DFT results

K₃LiPu₂Se₆ (C2/m, #12) was studied in r²SCAN+rVV10, where its electron effective mass equals 6.80 m0. Rb₂ZnNiF₆ (Fm3̄m, #225) was studied in r²SCAN+U, where its electron effective mass equals 2.80 m0.